{"formula": "ZrSeTe", "sg": "I2_12_12_1, orthorhombic", "xc": "DFT-HSE06", "photon energy at which the absorption coefficient reaches 10 μm⁻¹ [eV]": 2.342, "reflectance R at λ = 589 nm [%]": 26.19, "RI at 589 nm": 3.092, "optical constant k at λ = 589 nm": 0.115, "RI at 193 nm": 1.427, "optical constant k at λ = 193 nm": 1.297}
{"formula": "Sr2BiSbO6", "sg": "R-3, rhombohedral", "xc": "DFT-HSE06", "photon energy at which the absorption coefficient reaches 10 μm⁻¹ [eV]": 4.118, "reflectance R at λ = 589 nm [%]": 12.31, "RI at 589 nm": 2.081, "optical constant k at λ = 589 nm": 0.000, "RI at 193 nm": 2.030, "optical constant k at λ = 193 nm": 1.021}
{"formula": "CaWO4", "sg": "I41/a", "case": "+2.25% shear strain between [110] and [001]", "xc": "DFT-r2SCAN", "photon energy at which the absorption coefficient reaches 10 μm⁻¹ [eV]": 4.919, "reflectance R at λ = 589 nm [%]": 12.92, "RI at 589 nm": 2.122, "optical constant k at λ = 589 nm": 0.000, "RI at 193 nm": 2.044, "optical constant k at λ = 193 nm": 0.784, "observed": "unstrained CaWO4 (scheelite, I41/a): refractive index = 1.918 (at 589 nm)"}
{"formula": "Ga2SSe2", "sg": "I4_1md, tetragonal", "case": "at 2 GPa", "xc": "DFT-r2SCAN", "photon energy at which the absorption coefficient reaches 10 μm⁻¹ [eV]": 3.522, "reflectance R at λ = 589 nm [%]": 20.00, "RI at 589 nm": 2.618, "optical constant k at λ = 589 nm": 0.000, "RI at 193 nm": 2.385, "optical constant k at λ = 193 nm": 2.161}
{"formula": "aluminum tetraoxycarbide", "sg": "Cmc2_1, orthorhombic", "case": "sheared by +4.5% between the [010] and [100] axes", "xc": "DFT-PBEsol", "photon energy at which the absorption coefficient reaches 10 μm⁻¹ [eV]": 4.991, "reflectance R at λ = 589 nm [%]": 9.964, "RI at 589 nm": 1.923, "optical constant k at λ = 589 nm": 0.000, "RI at 193 nm": 2.367, "optical constant k at λ = 193 nm": 0.778, "observed": "unstrained Al4CO4 (orthorhombic): refractive index = 1.985 (at 589 nm, least principal value)"}
{"formula": "Ga2AlN2P", "sg": "Imm2, orthorhombic", "case": "+1% (010) biaxial strain", "xc": "B1WC", "photon energy at which the absorption coefficient reaches 10 μm⁻¹ [eV]": 3.777, "reflectance R at λ = 589 nm [%]": 20.68, "RI at 589 nm": 2.667, "optical constant k at λ = 589 nm": 0.022, "RI at 193 nm": 2.840, "optical constant k at λ = 193 nm": 1.845}
{"formula": "Rb2GeBr3Cl2I", "sg": "P1, triclinic", "case": "Cm-type order, 40% pairs of dissimilar atoms", "xc": "DFT-r2SCAN", "photon energy at which the absorption coefficient reaches 10 μm⁻¹ [eV]": 5.152, "reflectance R at λ = 589 nm [%]": 12.02, "RI at 589 nm": 2.003, "optical constant k at λ = 589 nm": 0.297, "RI at 193 nm": 2.050, "optical constant k at λ = 193 nm": 0.781}
{"formula": "CsKCa2Bi2", "sg": "P4mm", "xc": "DFT-r2SCAN", "photon energy at which the absorption coefficient reaches 10 μm⁻¹ [eV]": 2.218, "reflectance R at λ = 589 nm [%]": 29.85, "RI at 589 nm": 3.377, "optical constant k at λ = 589 nm": 0.312, "RI at 193 nm": 0.897, "optical constant k at λ = 193 nm": 1.189}
{"formula": "lithium orthotantalate", "sg": "I-43m, cubic", "xc": "MGGAC", "photon energy at which the absorption coefficient reaches 10 μm⁻¹ [eV]": 5.877, "reflectance R at λ = 589 nm [%]": 10.40, "RI at 589 nm": 1.952, "optical constant k at λ = 589 nm": 0.000, "RI at 193 nm": 3.034, "optical constant k at λ = 193 nm": 0.939}
{"formula": "2H delafossite silver aluminate", "case": "+1.2% (11-20) biaxial strain", "xc": "DFT-HSE06", "photon energy at which the absorption coefficient reaches 10 μm⁻¹ [eV]": 4.183, "reflectance R at λ = 589 nm [%]": 13.29, "RI at 589 nm": 2.148, "optical constant k at λ = 589 nm": 0.000, "RI at 193 nm": 1.664, "optical constant k at λ = 193 nm": 1.233}
{"formula": "Pb4HgSeTe4", "sg": "I4/mmm, tetragonal", "xc": "DFT-r2SCAN", "photon energy at which the absorption coefficient reaches 10 μm⁻¹ [eV]": 1.242, "reflectance R at λ = 589 nm [%]": 60.20, "optical constant k at λ = 589 nm": 3.717, "RI at 193 nm": 1.208, "optical constant k at λ = 193 nm": 1.260}
{"formula": "cubic potassium cadmium fluoride", "case": "constrained to the RbCdF3 lattice", "xc": "GW (G0W0 from r²SCAN)", "photon energy at which the absorption coefficient reaches 10 μm⁻¹ [eV]": 8.316, "reflectance R at λ = 589 nm [%]": 2.698, "RI at 589 nm": 1.393, "optical constant k at λ = 589 nm": 0.000, "RI at 193 nm": 1.481, "optical constant k at λ = 193 nm": 0.000, "observed": "unstrained KCdF3 (Pnma): refractive index = 1.46 (at 589 nm)"}
{"formula": "N", "sg": "C2221", "case": "at 1.5 GPa", "xc": "r²SCAN+D4", "photon energy at which the absorption coefficient reaches 10 μm⁻¹ [eV]": 8.351, "reflectance R at λ = 589 nm [%]": 3.474, "RI at 589 nm": 1.458, "optical constant k at λ = 589 nm": 0.000, "RI at 193 nm": 1.610, "optical constant k at λ = 193 nm": 0.000, "observed": "N2 (solid) at ambient pressure: refractive index = 1.22 (4 K)"}
{"formula": "CuAu-ordered copper indium sulfide", "case": "(001) plane strained biaxially by +1.6%, remaining dimensions unchanged", "xc": "GW (G0W0 from HSE06)", "photon energy at which the absorption coefficient reaches 10 μm⁻¹ [eV]": 2.231, "reflectance R at λ = 589 nm [%]": 23.75, "RI at 589 nm": 2.834, "optical constant k at λ = 589 nm": 0.411, "RI at 193 nm": 2.531, "optical constant k at λ = 193 nm": 1.546, "observed": "unstrained CuInS2 (chalcopyrite, I-42d): refractive index = 2.6"}
{"formula": "lead sulfide", "sg": "Cmcm, orthorhombic", "case": "at 4 GPa", "xc": "DFT-HSE06", "photon energy at which the absorption coefficient reaches 10 μm⁻¹ [eV]": 2.170, "reflectance R at λ = 589 nm [%]": 41.71, "RI at 589 nm": 4.614, "RI at 193 nm": 1.278, "optical constant k at λ = 193 nm": 2.216, "observed": "PbS (Fm-3m) at ambient pressure: refractive index = 4.3 (at 632 nm, 298 K)"}
{"formula": "SbN9", "sg": "R-3, rhombohedral", "case": "at 0.5 GPa", "xc": "rev-vdW-DF2", "photon energy at which the absorption coefficient reaches 10 μm⁻¹ [eV]": 3.304, "reflectance R at λ = 589 nm [%]": 19.49, "RI at 589 nm": 2.581, "optical constant k at λ = 589 nm": 0.000, "RI at 193 nm": 0.983, "optical constant k at λ = 193 nm": 2.009}
{"formula": "Mg2Zn2S3Se", "sg": "R3m", "xc": "mBJ", "photon energy at which the absorption coefficient reaches 10 μm⁻¹ [eV]": 4.934, "reflectance R at λ = 589 nm [%]": 12.78, "RI at 589 nm": 2.113, "optical constant k at λ = 589 nm": 0.000, "RI at 193 nm": 3.033, "optical constant k at λ = 193 nm": 1.122}
{"formula": "IrBO3", "sg": "R-3c, rhombohedral", "xc": "DFT-PBEsol", "photon energy at which the absorption coefficient reaches 10 μm⁻¹ [eV]": 1.824, "reflectance R at λ = 589 nm [%]": 27.78, "RI at 589 nm": 3.060, "optical constant k at λ = 589 nm": 0.681, "RI at 193 nm": 2.616}
{"formula": "Zr2PtS6", "sg": "P-31m, trigonal", "case": "(0001) plane strained biaxially by +2%, remaining dimensions unchanged", "xc": "rev-vdW-DF2", "photon energy at which the absorption coefficient reaches 10 μm⁻¹ [eV]": 1.463, "reflectance R at λ = 589 nm [%]": 38.79, "RI at 589 nm": 3.340, "optical constant k at λ = 589 nm": 1.729, "RI at 193 nm": 1.856, "optical constant k at λ = 193 nm": 1.620}
{"formula": "chalcopyrite silver aluminum selenide", "case": "+0.5% strain applied along the [001] axis", "xc": "DFT-HSE06", "photon energy at which the absorption coefficient reaches 10 μm⁻¹ [eV]": 3.849, "reflectance R at λ = 589 nm [%]": 18.48, "RI at 589 nm": 2.508, "optical constant k at λ = 589 nm": 0.000, "RI at 193 nm": 2.411, "optical constant k at λ = 193 nm": 1.623, "observed": "unstrained AgAlSe2 (chalcopyrite, I-42d): refractive index = 2.47"}
{"formula": "BeCd2HgS4", "sg": "I-42m", "xc": "MN15", "photon energy at which the absorption coefficient reaches 10 μm⁻¹ [eV]": 4.382, "reflectance R at λ = 589 nm [%]": 15.39, "RI at 589 nm": 2.291, "optical constant k at λ = 589 nm": 0.000, "RI at 193 nm": 2.519, "optical constant k at λ = 193 nm": 0.811}
{"formula": "Ba5Bi2OSe", "sg": "P4/mmm, tetragonal", "xc": "MS-B86bl", "photon energy at which the absorption coefficient reaches 10 μm⁻¹ [eV]": 1.576, "reflectance R at λ = 589 nm [%]": 32.90, "RI at 589 nm": 3.233, "optical constant k at λ = 589 nm": 1.164, "RI at 193 nm": 1.093, "optical constant k at λ = 193 nm": 1.560}
{"formula": "Cs3InF6", "sg": "I4/mmm, tetragonal", "xc": "DFT-r2SCAN", "photon energy at which the absorption coefficient reaches 10 μm⁻¹ [eV]": 7.074, "reflectance R at λ = 589 nm [%]": 4.055, "RI at 589 nm": 1.504, "optical constant k at λ = 589 nm": 0.000, "optical constant k at λ = 193 nm": 0.057}
{"formula": "InSiTe3", "sg": "P-31m, trigonal", "case": "sheared by +4.5% between the [11-20] and [1-100] axes", "xc": "DFT-r2SCAN", "photon energy at which the absorption coefficient reaches 10 μm⁻¹ [eV]": 1.586, "reflectance R at λ = 589 nm [%]": 37.75, "RI at 589 nm": 3.955, "optical constant k at λ = 589 nm": 0.929, "RI at 193 nm": 1.367, "optical constant k at λ = 193 nm": 2.598}
{"formula": "KBaHgSb", "sg": "P-43m, cubic", "xc": "DFT-HSE06", "photon energy at which the absorption coefficient reaches 10 μm⁻¹ [eV]": 1.556, "reflectance R at λ = 589 nm [%]": 49.52, "RI at 589 nm": 4.152, "RI at 193 nm": 1.440, "optical constant k at λ = 193 nm": 1.837}
{"formula": "YScIn2N4", "sg": "I-4m2, tetragonal", "xc": "mBJ", "photon energy at which the absorption coefficient reaches 10 μm⁻¹ [eV]": 3.350, "reflectance R at λ = 589 nm [%]": 23.51, "RI at 589 nm": 2.883, "optical constant k at λ = 589 nm": 0.000, "RI at 193 nm": 2.124, "optical constant k at λ = 193 nm": 1.878}
{"formula": "rhombohedral double perovskite Ba2BiTaO6", "case": "at 6 GPa", "xc": "DD-RSH-CAM", "photon energy at which the absorption coefficient reaches 10 μm⁻¹ [eV]": 4.638, "reflectance R at λ = 589 nm [%]": 13.95, "RI at 589 nm": 2.192, "optical constant k at λ = 589 nm": 0.000, "RI at 193 nm": 3.048, "optical constant k at λ = 193 nm": 0.818}
{"formula": "HgTe", "sg": "P3221", "case": "-3.6% uniaxial strain along [0001]", "xc": "DFT-r2SCAN", "photon energy at which the absorption coefficient reaches 10 μm⁻¹ [eV]": 1.905, "reflectance R at λ = 589 nm [%]": 50.05, "RI at 589 nm": 5.399, "optical constant k at λ = 589 nm": 1.514, "RI at 193 nm": 1.100, "optical constant k at λ = 193 nm": 1.570, "observed": "unstrained HgTe (F-43m): refractive index = 3.7"}
{"formula": "KAlSiO4", "sg": "I-4, tetragonal", "case": "-1.5% (001) biaxial strain", "xc": "mBEEF", "photon energy at which the absorption coefficient reaches 10 μm⁻¹ [eV]": 7.418, "reflectance R at λ = 589 nm [%]": 4.077, "RI at 589 nm": 1.506, "optical constant k at λ = 589 nm": 0.000, "RI at 193 nm": 1.677, "optical constant k at λ = 193 nm": 0.004, "observed": "unstrained KAlSiO4 (kalsilite, P63): refractive index = 1.542 (at 589 nm)"}
{"formula": "NaZrPO5", "sg": "C2/c, monoclinic", "case": "(001) plane strained biaxially by +3.6%, remaining dimensions unchanged", "xc": "DFT-HSE06", "photon energy at which the absorption coefficient reaches 10 μm⁻¹ [eV]": 6.250, "reflectance R at λ = 589 nm [%]": 6.975, "RI at 589 nm": 1.718, "optical constant k at λ = 589 nm": 0.000, "RI at 193 nm": 2.451, "optical constant k at λ = 193 nm": 0.395}
{"formula": "chalcopyrite CdSiAs2", "sg": "I-42d", "xc": "DFT-PBEsol", "photon energy at which the absorption coefficient reaches 10 μm⁻¹ [eV]": 1.726, "reflectance R at λ = 589 nm [%]": 46.12, "RI at 589 nm": 4.663, "optical constant k at λ = 589 nm": 1.596, "RI at 193 nm": 1.237, "optical constant k at λ = 193 nm": 2.432}
{"formula": "Ca3CdO4", "sg": "Pmmm, orthorhombic", "xc": "DFT (LDA)", "photon energy at which the absorption coefficient reaches 10 μm⁻¹ [eV]": 3.607, "reflectance R at λ = 589 nm [%]": 14.71, "RI at 589 nm": 2.245, "optical constant k at λ = 589 nm": 0.000, "RI at 193 nm": 2.150, "optical constant k at λ = 193 nm": 0.948}